Computed values

[r²SCAN] amorphous SiO₂/predominantly crystalline HfO₂ with an oxide layer of 50% beryllium and 50% magnesium (remark: a learned potential made the glass): ΔVt = -0.134 V, extra thickness = 1.298 Å, formation energy per cation from the crystalline oxide = 0.289 eV
[r²SCAN] amorphous SiO₂/predominantly crystalline HfO₂ with an oxide layer of 50% gallium and 50% zirconium (remark: a learned potential made the glass): ΔVt = 0.006 V, extra thickness = 2.363 Å, formation energy per cation from the crystalline oxide = 0.390 eV
[r²SCAN] amorphous SiO₂/predominantly crystalline HfO₂ with an oxide layer of 50% boron and 50% radium (remark: a learned potential made the glass): ΔVt = -0.933 V, extra thickness = 2.910 Å, formation energy per cation from the crystalline oxide = -1.029 eV
[r²SCAN] amorphous SiO2/largely crystalline HfO2 with an oxide layer of 75% Sr and 25% Ba (remark: a learned potential made the glass): ΔVt = -1.080 V, extra thickness = 2.668 Å, formation energy per cation from the crystalline oxide = -1.168 eV
[r²SCAN] amorphous SiO₂/predominantly crystalline HfO₂ with an oxide layer of 75% lithium and 25% thorium (remark: a learned potential made the glass): ΔVt = -0.895 V, extra thickness = 1.465 Å, formation energy per cation from the crystalline oxide = -0.398 eV
[r²SCAN] amorphous SiO₂/predominantly crystalline HfO₂ with an oxide layer of 50% boron and 50% zirconium (remark: a learned potential made the glass): ΔVt = -0.126 V, extra thickness = 2.425 Å, formation energy per cation from the crystalline oxide = 0.202 eV
[r²SCAN] amorphous SiO₂/predominantly crystalline HfO₂ with an oxide layer of 50% indium and 50% tin (remark: a learned potential made the glass): ΔVt = -0.106 V, extra thickness = 2.532 Å, formation energy per cation from the crystalline oxide = 0.599 eV
[r²SCAN] amorphous SiO₂/largely crystalline HfO₂ with an oxide layer of 3.6×10¹⁴ cations/cm², of which 50% are Pa and 50% are Ti (remark: a learned potential made the glass; this method failed its lab check): ΔVt = -0.113 V, extra thickness = 1.477 Å, formation energy per cation from the crystalline oxide = 0.166 eV
[r²SCAN] amorphous SiO₂/predominantly crystalline HfO₂ with an oxide layer of 50% aluminum and 50% lutetium (remark: a learned potential made the glass): ΔVt = -0.135 V, extra thickness = 2.160 Å, formation energy per cation from the crystalline oxide = 0.262 eV
[r²SCAN] amorphous SiO₂/predominantly crystalline HfO₂ with an oxide layer of 50% beryllium and 50% gallium (remark: a learned potential made the glass): ΔVt = 0.030 V, extra thickness = 1.609 Å, formation energy per cation from the crystalline oxide = 0.483 eV
[r²SCAN] amorphous SiO2/largely crystalline HfO2 with an oxide layer of 75% Ge and 25% Ba (remark: a learned potential made the glass): ΔVt = -0.513 V, extra thickness = 2.771 Å, formation energy per cation from the crystalline oxide = -0.357 eV
[r²SCAN] amorphous SiO2/largely crystalline HfO2 with an oxide layer of 75% Na and 25% Li (remark: a learned potential made the glass): ΔVt = -1.454 V, extra thickness = 1.380 Å, formation energy per cation from the crystalline oxide = -1.105 eV